Simulation summary

a regular C-O bond near the interface of SiO2 on 4H-SiC(1-100), 0.4 Å into the amorphous SiO2 from interface 1, total charge 0, reaction: C-O + H2O → C-OH + H-O / HSE06 (remark: one path at one site in one model; may include a change elsewhere in the stack; more than one step, with one saddle converged; the reactants have a lower arrangement; not checked against measurements) / forward barrier 2.10 eV
SiH4 on Cl/Rh(211) at an Cl precoverage of 5.6 atoms/nm², supercell area of 1.07 nm² / RPBE//rev-vdW-DF2 (remark: the same calculation in rev-vdW-DF2 missed its lab check on clean surfaces; an adsorbed state may be short-lived; only a state on top of the layer, and a chemisorbed one may have been missed; it may split as it lands) / adsorption energy (negative if bound) 0.12 eV
the gas-phase dissociative ionization e⁻ + W(PF3)4 → W(PF3)3 + PF3⁺ + 2 e⁻ / PBE0-D3(BJ)//ωB97X-D3(BJ) (remark: not checked against measurements) / thermochemical threshold energy at 0 K 13.08 eV
α-quartz SiO2 (P3221), B on Si's site next to Sn on Si's site, in its lowest form at each charge / DD-r2SCAN (remark: the supercell may bias an open shell's anisotropy; not checked against measurements) / lowest principal value of the elastic dipole (positive if it expands the crystal) (charge 0) -4.8 eV / middle principal value of the elastic dipole (positive if it expands the crystal) (charge 0) 0.1 eV / highest principal value of the elastic dipole (positive if it expands the crystal) (charge 0) 4.1 eV
dissociation of adsorbed Si2H6 into 2 adsorbed SiH3 on Mo(321) at a Cl precoverage of 7.2 nm⁻², supercell area of 1.11 nm² / r2SCAN+rVV10//rev-vdW-DF2 (remark: not checked against measurements; the layer rearranges into a higher form than its reference, and a lower one may exist; an adsorbed state may be short-lived; it may split as it lands) / reaction energy (each species adsorbed separately) -3.03 eV
rutile TiO2 codoped with 1 La_Ti and 1 Sb_Ti per 16 f.u., energetically most favorable arrangement found, no external stress, P1 space group, axes of the rutile parent cell with a ≤ b, single-domain fixed-cell response at 0 K / LDA (remark: the same calculation in r2SCAN+rVV10 missed its lab check; the rutile cell is partly reconstructed; the rutile cell can't hold a distortion that may lower it; a very soft mode makes the permittivity uncertain along one axis; functionals disagree over twofold along one direction; the cell is polar, so this may be a frozen ferroelectric's response; undoped rutile TiO2 comes out much too soft) / lowest principal static permittivity 76.6 / middle principal static permittivity 135 / highest principal static permittivity 421
one Br atom on free-standing monolayer h-BN with a six-atom hole (one ring) whose 6 rim atoms each carry one H / HSE06-D3(BJ) on r2SCAN+rVV10 geometries (remark: r2SCAN+rVV10 missed the one such barrier measured; the atom probably desorbs more easily than it passes; partly strain, at r2SCAN+rVV10's lattice constant) / barrier to pass through the sheet from where it lands 1.56 eV
C_S in freestanding 1L MoS2 (2H phase, biaxial strain ε = +4%) / HSE06 (remark: such sites, shapes and spins missed their lab check) / net spin moment (charge 0) 0.0 μB / distance from the C atom to its nearest neighbour, S (charge 0) 2.06 Å / Bader charge of the C atom (charge 0) -0.87 e / net spin moment (charge -1) 1 μB / distance from the C atom to its nearest neighbour, Mo (charge -1) 2.05 Å / Bader charge of the C atom (charge -1) -0.94 e
β-Si3N4(0001) (NH2: 6.0 nm⁻², NH: 6.0 nm⁻²), band of the skeletal bend at CH bonded to two C and Ru (mixed with the antisymmetric Ru-C stretch of CH bonded to two C and Ru; the lower in wavenumber of 2 such; 2 modes per cell) at the reacting site after the step N-H* + RuCp2 → N-Ru(C5H5)* + CpH, 1.5 nm² surface cell / PBEsol (remark: such values missed their lab check in r2SCAN+rVV10; the product may have lower forms) / harmonic wavenumber (intensity-weighted mean) 568 cm-1
gas-phase ligand-exchange reaction TaI5 + TiCl4 → TaClI4 + TiCl3I / r2SCAN-D4//ωB97X-D3(BJ) (remark: not checked against measurements) / transition-state enthalpy at 298 K (relative to the separated reactants, singlet path, step 2 of 2) 1.3 kJ/mol
Ru(acac)2(CO)2 adsorbed on Al/Ru-terminated RuAl(110), acac: acetylacetonate / rev-vdW-DF2 / longest C-C bond length within the adsorbate 1.51 Å / longest Ru-O bond length within the adsorbate 2.13 Å / longest C-O bond length within the adsorbate 1.41 Å / C-H bond length within the adsorbate 1.20 Å / longest Ru-C bond length within the adsorbate 2.05 Å
amorphous 1:4:1 indium-gallium-zinc oxide, O atom (bonded to 2 Ga and 1 Zn; 2.53 Å from the defect) at an O vacancy holding two H (charge +2; as one H on metal and a hydroxyl; the missing O was bonded to 2 Ga and 1 Zn; nearest metals Ga at 1.8 Å, Ga at 1.9 Å, Zn at 2.6 Å, Ga at 2.9 Å and Ga at 3.7 Å) / r2SCAN (remark: not checked against measurements; a learned potential made the glass; without the cell's charged background, about 0.2 eV higher per unit of positive charge; with the core hole its sign may differ) / initial-state O 1s binding-energy shift (relative to its element's mean in the defect-free film) 0.03 eV / initial-state O 1s binding-energy shift (relative to the same atom without the defect) 0.46 eV
Hf0.5Zr0.5O2:Sc (Pca2₁, 12.5% cation-site substitution, 3.12% of O sites vacant for charge balance), 0% biaxial strain relative to the polar phase's (001) plane, lowest-energy orientation for this phase, one Hf14Zr14Sc4O62 SQS cell / r2SCAN+rVV10 / effective coordination number of Sc 6.2 / mean bond length of Sc 2.136 Å / effective coordination number of Hf 6.7 / mean bond length of Hf 2.126 Å / effective coordination number of Zr 6.5 / mean bond length of Zr 2.137 Å
amorphous 1:3:6 indium-gallium-zinc oxide, O atom (bonded to 1 In, 1 Ga and 2 Zn; 2.40 Å from the defect) at interstitial H (charge -1; as a hydroxyl; nearest metals Zn at 2.4 Å, In at 2.6 Å, Ga at 2.6 Å, Ga at 2.6 Å and Zn at 2.7 Å) / HSE06 on r2SCAN geometries (remark: such values missed their lab check; a learned potential made the glass; metals trap two of the electrons, and in HSE06 such forms are almost never as stable as charge +1) / quadrupole coupling C_Q of ¹⁷O 2.47 MHz
entrance-channel complex of the gas-phase CoCl2 + HI → CoHCl2I oxidative addition, quartet spin state / PW6B95-D3(BJ)//ωB97X-D3(BJ) (remark: not checked against measurements) / enthalpy at 298 K relative to the separated reactants -39.7 kJ/mol
F-Si(100) surface (2×1, 1 F on each dimer atom), etch step (*Si)2(*SiF)SiF → the surface without it + SiF2(g) (SiF2 leaving, with its neighbour's F; doped with As; As in place of a subsurface Si, two bonds from the site), cell area 1.18 nm² / r2SCAN+rVV10 (remark: for the first to leave a perfect terrace; for very heavy doping, and the dopant's effect is uncertain by about 0.1 eV; its k-points omit Γ, so the gap may be too wide) / highest occupied level of the slab (after the step, with any gaseous product gone, relative to vacuum) -5.81 eV / lowest unoccupied level of the slab (after the step, with any gaseous product gone, relative to vacuum) -5.62 eV
3C-SiC, Te–vacancy pair moving on the Si sublattice, path: the lowest for long-range travel, charge +1 / r2SCAN (remark: a rival form or path lies close; not checked against measurements) / migration barrier at a hydrostatic volume change of -1.5% 5.922 eV / migration barrier at a hydrostatic volume change of +1.5% 5.387 eV / migration barrier at -1% strain under uniaxial stress along [110] in the most favourable orientation 5.760 eV / migration barrier at +1% strain under uniaxial stress along [110] in the most favourable orientation 5.571 eV
indium arsenide InAs (F-43m), (110)[1-10] shear loading, all other σij = 0 / r2SCAN / true shear stress (at 42% shear strain) 4.66 GPa / true shear stress (at 45.5% shear strain) 4.64 GPa / true shear stress (at 49% shear strain) 4.64 GPa / true shear stress (at 52.5% shear strain) 4.41 GPa
thermal ALD process for Mo5Si3 with MoF6 as the first precursor and SiH3N(CH3)2 as the second reactant on Si-terminated Mo5Si3(110), doses: 10 Pa for 2 s then 100 Pa for 10 s, with 5 s purges / a mean-field microkinetic model on RPBE//rev-vdW-DF2 (worse than guessing on published processes) (remark: this model missed its lab check; some by-products' volatility is assumed; saturation is unsure, as dense layers rebuild the surface; no growth of Mo5Si3; that may be false, as this functional puts deposition too far uphill) / net Mo growth per cycle (100 °C) 0.00 atoms/nm² / net Si growth per cycle (100 °C) 0.00 atoms/nm²
near-interface V_O, SiO2 on Si-strained Si0.75Ge0.25(110), 3.4 Å deep in amorphous SiO2 from interface 2, site coordinated to 2 Si, EF = 0 measured from the Si0.75Ge0.25 VBM, molecular O2 reference / r2SCAN (remark: one site in one model; its rebonding leaves an atom further out short of a bond; not checked against measurements) / formation energy (charge +2) 6.58 eV
Zn vacancy near the interface of amorphous Al2O3 on ZnO(11-20), in the ZnO, 2.3 Å away from interface 1 / r2SCAN (remark: one site in one model; one charge is only metastable; the defect moves or rebonds away from this site; the same calculation in HSE06 missed its lab check) / transition level above valence band of ZnO (+2/+1) -0.38 eV
cubic Sc2O3 (Ia-3), Al on Sc's site next to Zr on Sc's site, charge 0, C1 symmetry, atom: the defect's Al, with 6 O as neighbours / HSE06 at r2SCAN's lattice / single-atom (Einstein) wavenumber (stiffest axis, with all other atoms held) 420 cm-1
alpha-Al2O3, Be_Al defect, charge +1, spin 1, about C1 symmetry, nucleus: Al with 6 O at 1.83 to 1.99 Å, 1.87 Å from the atom with the most spin / HSE06 (remark: the isotropic part lacks core polarization) / principal ²⁷Al hyperfine value (smallest in size) -12.1 MHz / principal ²⁷Al hyperfine value (middle in size) -13.8 MHz / principal ²⁷Al hyperfine value (largest in size) -14.4 MHz
amorphous Ga-Zn oxide (Ga:Zn = 1:5), Zn atom (bonded to 4 O; 2.33 Å from the defect) at interstitial H (charge -1; as a hydroxyl; nearest metals Zn at 2.2 Å, Zn at 2.3 Å, Zn at 2.3 Å, Zn at 2.4 Å and Zn at 2.5 Å) / r2SCAN (remark: such values missed their lab check; a learned potential made the glass; it may ionize in a larger cell; metals trap two of the electrons, and in HSE06 such forms are almost never as stable as charge +1) / quadrupole coupling C_Q of ⁶⁷Zn 36.9 MHz / field-gradient asymmetry η 0.56